Calculated properties

[r2SCAN+rVV10] In3Se (R-3m): mean atomic volume = 26.1 Å³ per atom